1. a-SiO₂ with an OH site density of 4.1 sites/nm², reaction O-H* + Ru(dmbd)(CO)3 → O-Ru(CO)3(dmbd·H)* (Ru(dmbd)(CO)3 = tricarbonyl(2,3-dimethylbutadiene)ruthenium) at a full inhibitor layer of acetic acid (bound by AcOH + OH* → C2H3O2* + H2O; 3.4 per nm²), less one molecule per cell,, 10 Pa gas pressure, 1.45 nm² cell: transition-state theory on ωB97M-V//r²SCAN+rVV10 (remark: not checked against measurements; one patch of a glass that a learned potential made; the slab has a lower form; with estimated vibrations) Arrhenius parameter Ea for the rate constant from the adsorbed state at 250 °C 1.37 eV, log10[k(250 °C)/s⁻¹] for the adsorbed precursor state reacting -0.5, log10 of the back-reaction rate constant in s⁻¹ at 250 °C 1.9, log10 of the site-normalised forward rate (s⁻¹) at 250 °C, reverse step neglected -8.4